Simulation summary

[r²SCAN+rVV10] fivefold-coordinated site on CrF3(01-12), top Cr atom (originally bonded to 5 F) carrying 1 hfac (the surface has 1 F fewer), simulation cell with a 1.27 nm² cross-section parallel to the surface: QTAIM charge of the Cr atom = 2.06 e, total Bader charge on the ligands = -0.58 e, outward displacement of the Cr atom = 0.09 angstrom, shortest bond length between the Cr atom and the surface = 1.89 angstrom, number of remaining Cr–surface bonds = 5